CuInP2S6-type CuBiP2Se6 monolayer, relaxed from a polar start, dipole up by r²SCAN+rVV10 (remark: not checked against measurements; another form is lower than the polar one) → minimum bond length d(Bi–Se) for Bi in 6-fold coordination 2.90 Å, longest Bi-Se distance for 6-coordinate Bi 3.01 Å, Cu–Se distance, CN(Cu) = 3 2.35 Å
alpha-cristobalite SiO2 (101) surface carrying 4.9 × 10¹⁴ single silanols/cm², band of the Si-O stretch of OH bonded to Si (the lower in wavenumber of 2 such; 2 modes per cell) at the reacting site after the step O-Ru(C5H5)(CO)2* + H2O → O-Ru(OH)(CO)2* + CpH (earlier: RuCpEt(CO)2 binds at O-H and loses Et as C2H6), simulation cell of 1.6 nm² by rev-vdW-DF2 (remark: the product may have lower forms) → ⟨d⟩ of the stretching bonds 1.639 Å
excess Re atom in non-crystalline W50Si20N30, inserted into the largest voids, then relaxed, average over sites by RPBE on r²SCAN geometries (remark: the same calculation in r2SCAN missed its lab check; a learned potential made the glass; a lower path may be missing; single hops understate the barrier to diffusion) → lowest barrier for a single hop 1.55 eV
pristine Mo(110) after an uptake of 14.3 H atoms nm⁻², recoil ejection of MoH from the surface, whole MoH group kicked away from the surface along its normal, ligands shared with neighbours included, 10 Mo-Mo, 2 Mo-H and 2 H-Mo surface bonds, Mo 1.08 Å below the topmost atom, 0.84 nm² slab cell at 0 K by r²SCAN molecular dynamics (remark: this method missed its lab check on differences between elements' cohesive energies; it passes close to another atom) → threshold recoil energy (at which the Mo leaves as Mo) 8.21 eV
clean platinum (111) surface, reaction Ru(dmbd)(CO)3 → Ru(dmbd)(CO)2* + CO* (dissociative adsorption; dmbd = 2,3-dimethylbutadiene), surface supercell of 1.07 nm² by RPBE//r²SCAN+rVV10 (remark: not checked against measurements; a bond of the adsorbed molecule has already changed; its electronic state is in doubt) → adsorption energy before reaction (negative if bound) -0.06 eV
HF on the (0001) surface of ruthenium precovered with 13.8 oxygen atoms per nm², A = 1.02 nm² by rev-vdW-DF2 (remark: this method missed its lab check on clean surfaces) → E_ad (negative = bound) -0.21 eV, adsorption energy penalty vs. the clean surface (positive = weaker binding) 0.00 eV
amorphous In-Ga-O with In:Ga = 3:1, O atom (bonded to 4 In; 3.46 Å from the defect) at an O vacancy holding one H (charge +1; as H on metal; the missing O was bonded to 4 In; nearest metals In at 1.9 Å, In at 2.3 Å, In at 2.6 Å, In at 2.8 Å and In at 3.3 Å) by HSE06 on r²SCAN geometries (remark: such values missed their lab check; a learned potential made the glass) → ¹⁷O quadrupole coupling C_Q (eQV_zz/h) 2.71 MHz
HfO2/nitrided SiO2 on Si(001), mean line of the regular Hf atoms inside the amorphous HfO2 in a stack by PBEsol ΔSCF on HSE06 geometries (remark: one small model of the interface) → difference of the Hf 4f binding energy from that of gaseous HfF4 (the solid's counted from the valence band maximum of Si, and the gas's from the vacuum level) -8.14 eV
dinickel silicide in Pnma, vacancy-mediated migration of W, at a Ni lattice site with a paired Ni vacancy, cell axes ordered b < a < c by PBEsol on r²SCAN geometries (remark: not checked against measurements) → solute–vacancy binding energy (positive = attractive) 0.19 eV
ordered AlSb0.5As0.5 in P-4m2, substitutional Sn on the As site (Sn_As), chemically ordered alloy by HSE06 hybrid DFT → minimum Sn–Al interatomic distance in charge state 0 2.61 Å, displacement of Sn from the lattice site in charge state 0 0.10 Å, minimum Sn–Al interatomic distance in charge state -1 2.59 Å, displacement of Sn from the lattice site in charge state -1 0.00 Å
a single Al adatom at a B step (with a triangular microfacet), with Ti in every second site of its edge, of Al(111) by r²SCAN+rVV10 (remark: this method missed its lab check on metal adatoms; the slab's magnetism may be an artefact; the added element's arrangement is assumed) → ΔE_ads at the bottom of the step, from the free atom (negative for exothermic adsorption) -3.700 eV
monoclinic ZrO2 in P21/c, N on O's site next to Ti on Zr's site, charge -1, on the O site with 4 Zr at 2.15 to 2.27 Å, atom: Ti with 1 N at 1.94 Å and 6 O at 1.96 to 2.39 Å, part of the defect by HSE06 ΔSCF on r²SCAN geometries (remark: such values missed their lab check, which had only other elements) → Ti 2p XPS chemical shift vs. Ti on the Zr site (q = 0) -0.97 eV
gaseous Co(MeCp)(CO)2, name: dicarbonyl(methylcyclopentadienyl)cobalt by binary-encounter-Bethe (BEB) theory on G0W0 levels//ωB97X-D3(BJ) (remark: not checked against measurements) → electron collisional ionisation rate coefficient in a Maxwellian plasma with kT_e = 2 eV 9e-16 m³/s, electron collisional ionisation rate coefficient in a Maxwellian plasma with kT_e = 3 eV 5.5e-15 m³/s, electron collisional ionisation rate coefficient in a Maxwellian plasma with kT_e = 5 eV 3.1e-14 m³/s, electron collisional ionisation rate coefficient in a Maxwellian plasma with kT_e = 10 eV 1.6e-13 m³/s
amorphous In-Ga oxide (In:Ga = 2:1), O atom (bonded to 3 In and 1 Ga; to 3 In without the defect; 3.63 Å from the defect) at two interstitial H from a split H2 (charge 0; as one H on metal and a hydroxyl; the metals nearest to either H are In at 1.8 Å, Ga at 2.6 Å, In at 2.7 Å, In at 2.7 Å and In at 2.8 Å) by r2SCAN meta-GGA (remark: not checked against measurements; a learned potential made the glass; with the core hole its sign may differ) → initial-state O 1s core-level shift (CLS) from the mean O binding energy in the defect-free film 0.46 eV, O 1s BE shift (initial state only, same atom, defective minus pristine) 0.33 eV
single Hf adatom at a square-microfacet (A-type) step on the Au(111) surface by RPBE (remark: the same calculation in r2SCAN+rVV10 missed its lab check on barriers; the adatom is metastable, as it's lower once it enters or rearranges the surface; it may sink or react before it hops) → upper-terrace surface diffusion activation energy, hop mechanism 0.000 eV
zirconium nitride in Fm-3m, biaxial tension, ε_xx = ε_yy, σ_zz = 0, z ⊥ (111) by r2SCAN meta-GGA (remark: past the first instability in r2SCAN) → Zr-N bond length (most elongated bond) under a biaxial strain of 12% 2.424 Å, Zr-N bond length (most elongated bond) under a biaxial strain of 14% 2.447 Å, Zr-N bond length (most elongated bond) under a biaxial strain of 16% 2.468 Å, Zr-N bond length (most elongated bond) under a biaxial strain of 17.2% 2.479 Å, Zr-N bond length (most elongated bond) under a biaxial strain of 18% 2.485 Å, Zr-N bond length (most elongated bond) under a biaxial strain of 19% 2.488 Å